Calculated properties

indium(III) arsenide in F-43m (uniaxial tension along [111] superimposed on a constant hydrostatic pressure of 4 GPa, other stress components relaxed, stress and strain relative to the hydrostatic state) was studied in DFT (r2SCAN), where its relative change in volume ΔV/V_0 under 1% tensile strain equals 0.5 %, its relative change in volume ΔV/V_0 under 2.5% tensile strain equals 1.1 %, its relative change in volume ΔV/V_0 under 5% tensile strain equals 2.4 %, its relative change in volume ΔV/V_0 under 7.5% tensile strain equals 3.6 %, its relative change in volume ΔV/V_0 under 10% tensile strain equals 5.0 % and its relative change in volume ΔV/V_0 under 12.5% tensile strain equals 6.5 %. Within hybrid DFT (HSE06), a Ce-on-Al substitution (Ce_Al) in Al7InN8 in Cm (atomically ordered alloy, substitution at the 2a Wyckoff site, 4 neighbouring N atoms, average site–N distance 1.91 Å) (remark: not checked against measurements) is found to have a maximum stable charge state of 1 e and a lowest stable net charge of 0.00 e. Within HSE06 (partly with r2SCAN force constants) + T-matrix and Boltzmann transport, a Br-on-O substitution (Br_O) in monoclinic gallium(III) oxide (3-fold O site, two of its bonds to octahedral Ga, q = +1, without phonon-carrier scattering, defect density 1e20 cm⁻³) (remark: the same calculation in r2SCAN missed its lab check on dopants that give free carriers; the defect's scattering is probably a little low; the longest shear waves are probably too slow) is found to have a ⟨τ_ph-def⁻¹⟩ at 1 THz (IFC perturbation only) of 0.39 ns⁻¹. fcc Cu Σ11 (113)[1-10] symmetric tilt grain boundary containing Y solute (one solute per 0.85 nm² of boundary area) was studied in DFT (r2SCAN) (remark: not checked against measurements), where its energy change on moving the solute from a substitutional site in bulk Cu to its most stable site on either fracture surface equals -1.95 eV. the surface reaction cyclo[CCH(O)CH2CH2CHCHCH2CH2](ads) → cyclo[CCH(O)CH2CH2CCHCH2CH2](ads) + H(ads) on Rh(100) was studied in RPBE//rev-vdW-DF2 (remark: not checked against measurements), where its reaction energy with each species adsorbed separately equals -0.13 eV. The etch step (*O)3SiCl + HF(g) + HF(g) → (*O)2SiClF + *OH + HF(g) (HF breaking the Si-O back bond, with a second HF as the proton's relay) on chlorine-covered α-cristobalite SiO2(101) at 4.9 Cl atoms/nm² (cell area 1.63 nm²) was studied in HSE06-D3(BJ)//r2SCAN+rVV10 with a CCSD(T) cluster correction (remark: r2SCAN+rVV10 missed its lab check on barriers), where its barrier height ΔE‡ above the adsorbed pre-reaction complex equals 1.19 eV, its ΔE‡ measured from the separated reactants equals 0.71 eV and its reverse activation energy from an intermediate equals 0.24 eV. Within LAK on r2SCAN geometries, an O atom (bonded to 2 Ga and 1 Zn; 3.01 Å from the defect) at an O vacancy holding two H (charge +2; as one H on metal and a hydroxyl; the missing O was bonded to 1 In, 1 Ga and 1 Zn; nearest metals Zn at 1.9 Å, Ga at 2.1 Å, In at 2.9 Å, Ga at 3.3 Å and Ga at 3.3 Å) in a-In–Ga–Zn–O with cation ratio In:Ga:Zn = 1:2:1 (remark: such values missed their lab check; a learned potential made the glass) is found to have a ¹⁷O quadrupole coupling constant (C_Q) of 4.79 MHz. a single interstitial Mn atom in a-HfO2 (charge state +2, averaged over cells) was studied in DFT (r2SCAN) (remark: not checked against measurements; a learned potential made the glass), where its ΔE‡ for 10 Å migration from the lowest-energy site equals 3.02 eV. Within r2SCAN+rVV10, the short-circuited WN/wz-Zn0.67Mg0.33O/WN heterostructure (W-terminated electrodes, all layers (0001)-oriented) (8 cation planes, zigzag-chain ordered alloy of the minority cation, NiAs-type WN clamped to the film's in-plane lattice parameter, single-domain film) (remark: not checked against measurements) is found to have a bulk value of the average out-of-plane cation–anion polar shift of 0.61 Å. the reaction [As(H3SiO4)(OH)2] + H4SiO4 ⇌ [As(H3SiO4)2(OH)] + H2O in aqueous solution (ligand, in any protonation state: silicate) was studied in ωB97M-V/C-PCM//B3LYP-D4 with no outer waters (remark: not checked against measurements, and ωB97M-V/SMD's mean absolute error on binding constants is 9.3 log units), where its common logarithm of the reaction equilibrium constant at 25 °C equals -0.7. An O atom (bonded to Mo, and to C of the surface) of intact adsorbed MoO2Cl2 on diamond(100)-2×1, clean, symmetric-dimer model (θ = 0.99 nm⁻²) was studied in r2SCAN ΔSCF on r2SCAN+rVV10 geometries (remark: its lab check passed, but had no case like this; partly dissociated, with a bond stretched by over 18%), where its BE(O 1s) relative to E_vac of the surface prior to adsorption (single-line experimental calibration) equals 536.99 eV. interstitial H in amorphous In-Ti oxide (In:Ti = 5:1) (155-atom sample no. 1, Fermi level at the conduction band minimum, against ½H2) was studied in DFT (r2SCAN) (remark: a learned potential made the glass; not checked against measurements), where its formation energy at the most stable site in charge state +1 equals -1.37 eV and its minimum formation energy across sites in the -1 charge state, excluding non-hydride configurations at -1 equals 0.63 eV. Within PBEsol on HSE06 geometries, the Mg–Zn complex (Mg_Al–Zn_Al) in alpha-aluminum oxide in R-3c (charge 0, spin 1, about C1 symmetry, nucleus: O with 3 Al at 1.87 to 2.00 Å and 1 Zn at 2.05 Å, 2.63 Å from the atom with the most spin) is found to have an isotropic ¹⁷O hyperfine constant A_iso of -7.88 MHz, a ¹⁷O anisotropic hfi parameter (A∥ − a)/2 of -13.2 MHz and a ∫(ρ↑ − ρ↓) dV over the atom's Voronoi cell of 0.164 electrons. the gas-phase abstraction Mo(PhMe)2 + H → Mo(cyclo[C(CH2)CHCHCHCHCH])(PhMe) + H2 was studied in transition-state theory with Eckart tunneling on r2SCAN-D4//ωB97X-D3(BJ) (remark: not checked against measurements), where its decadic logarithm of the reaction rate constant in cm³ per molecule per second at 100 °C in the high-pressure limit equals -10.7, its decadic logarithm of the reaction rate constant in cm³ per molecule per second at 200 °C in the high-pressure limit equals -10.6, its decadic logarithm of the reaction rate constant in cm³ per molecule per second at 300 °C in the high-pressure limit equals -10.5 and its decadic logarithm of the reaction rate constant in cm³ per molecule per second at 400 °C in the high-pressure limit equals -10.5. P replacing Ni at a (111) twin boundary in NiSi (MnP-type) (0.88 solute atoms/nm²) was studied in DFT (r2SCAN) (remark: not checked against measurements), where its segregation energy at the most favourable site relative to the corresponding bulk NiSi site, negative if bound equals -1.47 eV. A Ga atom (bonded to 4 O at 1.80 to 1.88 Å) in a-InGaZnO4 (cooling rate 3 K/ps) (non-defective cell, melt-quench realization 6) was studied in r2SCAN with semicore states (remark: such values missed their lab check; a learned potential made the glass), where its ⁷¹Ga quadrupolar coupling constant C_Q equals 19.5 MHz.